With SOGGA, we obtain for Pb4SiGe3 [Pmm2] (remark: doubtful: it relaxed to a cell whose proportions differ from the given one's by over 8%) a volume of 28.8 Å³ per atom.

Calculations on Ca3P2O8 [Cmce, no. 64] with HSE yield a theoretical band gap of 5.67 eV.

With MGGAC, we obtain for the Mo-Sn-Pb compound Mo6SnPb [Pm-3, no. 200] (+1.5% isotropic strain within the (001) plane) a density of states within about 0.2 eV of the Fermi level of 0.566 states/eV per atom.

Calculations on FeCSi [C2/m, no. 12] (AFM stacking of FM (010) layers) with TM (remark: doubtful: it includes the strain energy of another functional's geometry) yield an energy relative to the ferromagnetic start of -21.73 meV per Fe atom.

Calculations on tetradymite-type Bi2Te2Se [R-3m] (+4.5% uniaxial strain along [11-20]) with PBE0 yield a theoretical band gap of 0.87 eV. Experiment gives Bi2Te2Se (R-3m) a band gap of 0.3 eV (n-type).

With r2SCAN+D3(BJ), we obtain for C6H2Cl2O4 [P2_1/c, no. 14] a mean electron effective mass of 3.20 electron masses.

With GGA-PBEsol, we obtain for the Hf-Ir-Pd-In compound Hf3IrPdIn3 [P-6, no. 174] (+2% biaxial strain in (11-20), no Poisson relaxation) a density of states within about 0.2 eV of the Fermi level of 0.405 states/eV per atom and a mean in-plane stress, positive in tension of 5.194 GPa.

Calculations on cesium barium cadmium arsenide (Cs2BaCdAs2) [P-4m2, no. 115] with B1WC yield a theoretical band gap of 0.82 eV.